DFT results

orthorhombic Ga$_3$PdBa$_2$ (space group Fmmm, #69) was studied in r2SCAN meta-GGA, where its imaginary part of the dielectric constant due to interband transitions at 3 eV equals 6.2 and its imaginary part of the dielectric constant due to interband transitions at 5 eV equals 5.0.
Within r2SCAN meta-GGA, tetragonal Ni$_{12}$NbSi$_3$ (space group P4/mmm, #123) is found to have an imaginary part of the dielectric constant due to interband transitions at 3 eV of 15 and an imaginary part of the dielectric constant due to interband transitions at 5 eV of 8.0.
La4AuIn (space group P21/m) was studied in r2SCAN meta-GGA, where its imaginary part of the dielectric constant due to interband transitions at 3 eV equals 8.6 and its imaginary part of the dielectric constant due to interband transitions at 5 eV equals 5.5.
Within r²SCAN+rVV10, monoclinic Ni$_2$NbTeSe$_2$ (space group P2$_1$/m, #11) is found to have an imaginary part of the dielectric constant due to interband transitions at 0.5 eV of 24, an imaginary part of the dielectric constant due to interband transitions at 0.75 eV of 13, an imaginary part of the dielectric constant due to interband transitions at 1 eV of 10, an imaginary part of the dielectric constant due to interband transitions at 1.25 eV of 11, an imaginary part of the dielectric constant due to interband transitions at 1.5 eV of 13 and an imaginary part of the dielectric constant due to interband transitions at 2 eV of 12.
hexagonal SnAgLa (space group P6$_3$/mmc, #194) was studied in r2SCAN meta-GGA, where its imaginary part of the dielectric constant due to interband transitions at 3 eV equals 9.3 and its imaginary part of the dielectric constant due to interband transitions at 5 eV equals 7.2.
Within r2SCAN meta-GGA, monoclinic Ag$_3$Pd$_2$Sr$_2$ (space group C2/m, #12) is found to have an imaginary part of the dielectric constant due to interband transitions at 3 eV of 7.3 and an imaginary part of the dielectric constant due to interband transitions at 5 eV of 4.2.
Within r2SCAN meta-GGA, rhombohedral Ag$_3$Y$_3$SbS$_8$ (space group R-3m, #166) is found to have an imaginary part of the dielectric constant due to interband transitions at 3 eV of 3.5 and an imaginary part of the dielectric constant due to interband transitions at 5 eV of 11.
Within r2SCAN meta-GGA, Fe2TmGe2 (space group #139) is found to have an imaginary part of the dielectric constant due to interband transitions at 3 eV of 10 and an imaginary part of the dielectric constant due to interband transitions at 5 eV of 9.6.
Within r2SCAN meta-GGA, hexagonal Ga$_3$RuHf$_2$ (space group P6$_3$/mmc, #194) is found to have an imaginary part of the dielectric constant due to interband transitions at 0.5 eV of 24, an imaginary part of the dielectric constant due to interband transitions at 0.75 eV of 31, an imaginary part of the dielectric constant due to interband transitions at 1 eV of 31, an imaginary part of the dielectric constant due to interband transitions at 1.25 eV of 30, an imaginary part of the dielectric constant due to interband transitions at 1.5 eV of 23 and an imaginary part of the dielectric constant due to interband transitions at 2 eV of 24.
Within r2SCAN meta-GGA, rhombohedral AlAu$_4$Sc$_2$La (space group R-3m, #166) is found to have an imaginary part of the dielectric constant due to interband transitions at 3 eV of 8.4 and an imaginary part of the dielectric constant due to interband transitions at 5 eV of 7.2.
Within r2SCAN meta-GGA, hexagonal Zn$_6$RhMn (space group P-6m2, #187) is found to have an imaginary part of the dielectric constant due to interband transitions at 0.5 eV of 57, an imaginary part of the dielectric constant due to interband transitions at 0.75 eV of 41, an imaginary part of the dielectric constant due to interband transitions at 1 eV of 37, an imaginary part of the dielectric constant due to interband transitions at 1.25 eV of 29, an imaginary part of the dielectric constant due to interband transitions at 1.5 eV of 22 and an imaginary part of the dielectric constant due to interband transitions at 2 eV of 17.
tetragonal Pt$_5$MnSb (space group P4/mmm, #123) was studied in r2SCAN meta-GGA, where its imaginary part of the dielectric constant due to interband transitions at 3 eV equals 14 and its imaginary part of the dielectric constant due to interband transitions at 5 eV equals 6.1.
Within r2SCAN meta-GGA, monoclinic Sc$_4$AsPTe$_2$ (space group P2/m, #10) is found to have an imaginary part of the dielectric constant due to interband transitions at 0.5 eV of 6.0, an imaginary part of the dielectric constant due to interband transitions at 0.75 eV of 3.3, an imaginary part of the dielectric constant due to interband transitions at 1 eV of 2.2, an imaginary part of the dielectric constant due to interband transitions at 1.25 eV of 4.2, an imaginary part of the dielectric constant due to interband transitions at 1.5 eV of 9.4 and an imaginary part of the dielectric constant due to interband transitions at 2 eV of 8.7.
orthorhombic HgAgSr$_2$ (space group Amm2, #38) was studied in r2SCAN meta-GGA, where its imaginary part of the dielectric constant due to interband transitions at 3 eV equals 4.7 and its imaginary part of the dielectric constant due to interband transitions at 5 eV equals 2.8.
orthorhombic Ga$_2$Ti$_5$P$_2$ (space group Cmce, #64) was studied in r2SCAN meta-GGA, where its imaginary part of the dielectric constant due to interband transitions at 0.5 eV equals 53, its imaginary part of the dielectric constant due to interband transitions at 0.75 eV equals 37, its imaginary part of the dielectric constant due to interband transitions at 1 eV equals 38, its imaginary part of the dielectric constant due to interband transitions at 1.25 eV equals 31, its imaginary part of the dielectric constant due to interband transitions at 1.5 eV equals 24 and its imaginary part of the dielectric constant due to interband transitions at 2 eV equals 20.
cubic SnIrZr$_6$ (space group Pm-3, #200) was studied in r2SCAN meta-GGA, where its imaginary part of the dielectric constant due to interband transitions at 0.5 eV equals 71, its imaginary part of the dielectric constant due to interband transitions at 0.75 eV equals 55, its imaginary part of the dielectric constant due to interband transitions at 1 eV equals 42, its imaginary part of the dielectric constant due to interband transitions at 1.25 eV equals 39, its imaginary part of the dielectric constant due to interband transitions at 1.5 eV equals 47 and its imaginary part of the dielectric constant due to interband transitions at 2 eV equals 27.
Within r2SCAN meta-GGA, orthorhombic Cu$_2$AsSe$_2$S (space group Cmc2$_1$, #36) is found to have an imaginary part of the dielectric constant due to interband transitions at 0.5 eV of 7.7, an imaginary part of the dielectric constant due to interband transitions at 0.75 eV of 5.8, an imaginary part of the dielectric constant due to interband transitions at 1 eV of 7.1, an imaginary part of the dielectric constant due to interband transitions at 1.25 eV of 4.7, an imaginary part of the dielectric constant due to interband transitions at 1.5 eV of 4.5 and an imaginary part of the dielectric constant due to interband transitions at 2 eV of 2.3.
Y4AuAl3 (space group P4/mmm) was studied in r2SCAN meta-GGA, where its imaginary part of the dielectric constant due to interband transitions at 0.5 eV equals 32, its imaginary part of the dielectric constant due to interband transitions at 0.75 eV equals 40, its imaginary part of the dielectric constant due to interband transitions at 1 eV equals 29, its imaginary part of the dielectric constant due to interband transitions at 1.25 eV equals 27, its imaginary part of the dielectric constant due to interband transitions at 1.5 eV equals 32 and its imaginary part of the dielectric constant due to interband transitions at 2 eV equals 25.
tetragonal Al$_2$Pd$_2$La (space group I4/mmm, #139) was studied in r2SCAN meta-GGA, where its imaginary part of the dielectric constant due to interband transitions at 3 eV equals 6.8 and its imaginary part of the dielectric constant due to interband transitions at 5 eV equals 6.0.
monoclinic GaMg$_2$Sr$_2$ (space group C2/c, #15) was studied in r2SCAN meta-GGA, where its imaginary part of the dielectric constant due to interband transitions at 0.5 eV equals 48, its imaginary part of the dielectric constant due to interband transitions at 0.75 eV equals 40, its imaginary part of the dielectric constant due to interband transitions at 1 eV equals 36, its imaginary part of the dielectric constant due to interband transitions at 1.25 eV equals 35, its imaginary part of the dielectric constant due to interband transitions at 1.5 eV equals 28 and its imaginary part of the dielectric constant due to interband transitions at 2 eV equals 15.
Within r2SCAN meta-GGA, tetragonal SnPt$_6$Sc (space group P4/mmm, #123) is found to have an imaginary part of the dielectric constant due to interband transitions at 3 eV of 17 and an imaginary part of the dielectric constant due to interband transitions at 5 eV of 9.0.
tetragonal Ga$_4$CuNi$_3$Ca$_2$ (space group P-4m2, #115) was studied in r2SCAN meta-GGA, where its imaginary part of the dielectric constant due to interband transitions at 3 eV equals 7.6 and its imaginary part of the dielectric constant due to interband transitions at 5 eV equals 5.6.
WNi2 (space group Immm) was studied in r2SCAN meta-GGA, where its imaginary part of the dielectric constant due to interband transitions at 3 eV equals 27 and its imaginary part of the dielectric constant due to interband transitions at 5 eV equals 13.
Within r2SCAN meta-GGA, MgCo4B4 (space group P42/nmc) is found to have an imaginary part of the dielectric constant due to interband transitions at 3 eV of 12 and an imaginary part of the dielectric constant due to interband transitions at 5 eV of 8.2.
Within r2SCAN meta-GGA, orthorhombic Fe$_2$LaC$_2$ (space group Fddd, #70) is found to have an imaginary part of the dielectric constant due to interband transitions at 0.5 eV of 40, an imaginary part of the dielectric constant due to interband transitions at 0.75 eV of 33, an imaginary part of the dielectric constant due to interband transitions at 1 eV of 32, an imaginary part of the dielectric constant due to interband transitions at 1.25 eV of 30, an imaginary part of the dielectric constant due to interband transitions at 1.5 eV of 26 and an imaginary part of the dielectric constant due to interband transitions at 2 eV of 18.
tetragonal InAuHf$_4$ (space group P4/mmm, #123) was studied in r2SCAN meta-GGA, where its imaginary part of the dielectric constant due to interband transitions at 0.5 eV equals 55, its imaginary part of the dielectric constant due to interband transitions at 0.75 eV equals 33, its imaginary part of the dielectric constant due to interband transitions at 1 eV equals 24, its imaginary part of the dielectric constant due to interband transitions at 1.25 eV equals 26, its imaginary part of the dielectric constant due to interband transitions at 1.5 eV equals 26 and its imaginary part of the dielectric constant due to interband transitions at 2 eV equals 25.
tetragonal InCu$_3$Sr$_2$Ge$_4$ (space group P-4m2, #115) was studied in r2SCAN meta-GGA, where its imaginary part of the dielectric constant due to interband transitions at 3 eV equals 14 and its imaginary part of the dielectric constant due to interband transitions at 5 eV equals 7.2.
Within r2SCAN meta-GGA, orthorhombic Ni$_5$YP$_3$ (space group Cmcm, #63) is found to have an imaginary part of the dielectric constant due to interband transitions at 3 eV of 11 and an imaginary part of the dielectric constant due to interband transitions at 5 eV of 6.9.
Within r2SCAN meta-GGA, hexagonal RhNi$_4$Ti (space group P6/mmm, #191) is found to have an imaginary part of the dielectric constant due to interband transitions at 3 eV of 21 and an imaginary part of the dielectric constant due to interband transitions at 5 eV of 8.9.
Within r2SCAN meta-GGA, tetragonal InZrHf$_2$ (space group P4/mmm, #123) is found to have an imaginary part of the dielectric constant due to interband transitions at 3 eV of 14 and an imaginary part of the dielectric constant due to interband transitions at 5 eV of 6.8.
Within r2SCAN meta-GGA, orthorhombic AgCaO$_2$ (space group Cmme, #67) is found to have an imaginary part of the dielectric constant due to interband transitions at 0.5 eV of 20, an imaginary part of the dielectric constant due to interband transitions at 0.75 eV of 4.8, an imaginary part of the dielectric constant due to interband transitions at 1 eV of 2.8, an imaginary part of the dielectric constant due to interband transitions at 1.25 eV of 2.1, an imaginary part of the dielectric constant due to interband transitions at 1.5 eV of 3.6 and an imaginary part of the dielectric constant due to interband transitions at 2 eV of 6.1.
Within r2SCAN meta-GGA, Pr3Pt4 (space group R-3) is found to have an imaginary part of the dielectric constant due to interband transitions at 3 eV of 16 and an imaginary part of the dielectric constant due to interband transitions at 5 eV of 8.1.